Simulation summary

ZnCa4Se5 (No. 166)
functional: DFT-LDA
mean atomic volume: 23.2 Å^3/atom

PbCs2ClI3Br2 (No. 42)
functional: GGA-PBEsol
highest Gamma-point phonon wavenumber of the calculated cell: 224.7 cm⁻¹